Simulation summary

r2SCAN+rVV10 predicts that a surface Si atom (bonded to 3 O, and to Cl of the adsorbate; 1.2 Å below the adsorbate-free surface's top heavy atom) beside reacted Cl2 (split into CH3Cl (with CH3 from the slab, with no bond to the surface) and Cl (on Si)) on am-SiO2 with a surface concentration of 4.1 Si-CH3 moieties per nm² (coverage 0.69 per nm²) (remark: one small patch, and a learned potential made the glass; other products may be lower) has a smallest bonded Si–O distance of 1.62 Å, a d_max(Si–O) of 1.63 Å and a surface–adsorbate Si–Cl bond length of 2.02 Å.
r2SCAN+rVV10 gives a Si atom (in C6H15O3Si; bonded to 3 O, and to 2 O of the surface) of the adsorbed product of the step O-H* + Si(OEt)4 → O-Si(OEt)3* + EtOH on hydroxylated monoclinic HfO2(-111), with 2.3 terminal OH and 2.3 bridging OH per nm² (coverage 0.76 per nm²) (remark: the product may have lower forms) a smallest bonded Si–O distance of 1.67 Å, a d_max(Si–O) of 1.74 Å, a length of the shortest bond from silicon to surface oxygen of 1.64 Å, a longest Si–O(surf) bond length of 1.85 Å and a height along the surface normal, measured from the adsorbate-free slab's topmost heavy atom of 0.5 Å.